r2SCAN gives ordered In2.5Al0.5Sb0.5P3.5 [#160] a density of 4.330 g/cm^3, a mean nearest-neighbor separation of 2.522 Å, an a of 4.129 Å, a unit-cell edge length c of 73.23 Å and an average Sb-site bond length (4 nearest neighbors) of 2.743 Å.